Computed values

| Formula | Space group | Case | Theory | Remark | Conduction-band effective mass [m_e] |
|---|---|---|---|---|---|
| AgCaTeCl | R-3m | - | LDA | - | 0.25 |
| Zn2SrCl2F4 | Cm | - | AM05 | - | 0.46 |
| ordered Ba2Zn0.5Cd0.5As2 | Cm | - | r²SCAN | doubtful: this method may have relaxed the cell to another structure than the given one | 0.17 |
| Al2SrTeSe3 | Aem2 | - | PBEsol | - | 0.40 |
| Al2HgSe2 | R-3m | - | mBEEF | - | 0.48 |
| NaGaSnS4 | I-4 | - | r²SCAN | - | 0.42 |
| ordered Ge0.75Si0.25 | P-4m2 | at 6 GPa | LAK | doubtful | 0.26 |
| ScBaS2F | P4/mmm | - | PBEsol | - | 0.33 |
| IrKSe2 | R3m | - | PBEsol | - | 0.33 |
| BaPdO3 | P63mc | - | r²SCAN | - | 1.47 |
| ZnBeTeSe | Cc | - | r²SCAN | doubtful | 0.28 |
| TiSi3C4 | P-4m2 | - | TASK | - | 0.34 |
| ordered K0.5Na0.5ZnAs | P-3m1 | - | WC | - | 0.05 |
| ordered CdS0.25Se0.5Te0.25 | Pmm2 | - | LDA | - | 0.04 |
| SrLuAgS3 | Cmcm | - | PBEsol | - | 0.65 |
| Sn2SSe3 | Pmn21 | - | rev-vdW-DF2 | doubtful: the gap is so narrow that the bands may be inverted | 0.26 |
| PdCaAs2O6 | R3 | - | WC | - | 1.59 |
| Ca2RbBO3Br2 | R32 | - | r²SCAN | - | 0.52 |
| Sr2Mn2OTe2F2 | I4/mmm | - | HISS | - | 0.53 |
| ordered ZnSn0.5Ge0.5N2 | I-4 | - | LDA | - | 0.10 |
| Cd2MgSeSTe | Cm | - | PBEsol | - | 0.12 |
| Be3MgSe3Te | Pmm2 | - | PBEsol | - | 0.35 |
| Zn2AgBO4 | I-42m | - | HSE06 | - | 0.33 |
| InAl2P2Bi | Cm | - | LDA | - | 0.08 |